DFT results

Rb₂PbZnF₆ in Fm-3m, No. 225, under 7.5 GPa pressure by GGA-PBEsol -> low-frequency dielectric constant 12.8
NiAl4 in I4/mmm by GGA-PBEsol (remark: without LO-TO splitting) -> top zone-centre optical mode 313 cm⁻¹
Co₂NiAl₃ in C2/m, No. 12, ε_biax = -3% in the (001) plane by GGA-PBEsol (remark: without LO-TO splitting) -> top zone-centre optical mode 442 cm⁻¹
Ag₂HgGeSSe₃ in Cm, No. 8, ε_biax = +1% in the (001) plane by HLE16 -> calculated minimum direct band gap 0.747 eV
RuIr₂Si₂ in P-3m1, No. 164 by GGA-PBEsol -> resistivity ρ at 300 K 11.3 micro-ohm cm
TiCoAl₅ in P4/mmm, No. 123 by OFR2 -> volume per atom 14.9 Å³ per atom
BaAl₂AuZn in I4mm, No. 107 by r²SCAN -> volume per atom 22.6 Å³ per atom
La3Zn in P4/mmm by r2SCAN+D4 -> volume per atom 31.3 Å³ per atom
Mg₂CdSe₂Te in Cmc2₁, No. 36, -1% uniaxial deformation along [100] by GGA-PBEsol (remark: without LO-TO splitting) -> top zone-centre optical mode 286 cm⁻¹
Al₂Cu in C2/c, No. 15 by r²SCAN -> electron-phonon interaction constant lambda 0.385, electron MFP at room temperature 13.53 nm
Sn2Si3Ge3 in Pm, +1% uniaxial strain along [001] by ωB97X -> calculated minimum direct band gap 4.974 eV
Rb₃YCl₆ in R-3, No. 148 by HSE03 (remark: doubtful) -> hole conductivity effective mass (directional harmonic mean) 4.778 mₑ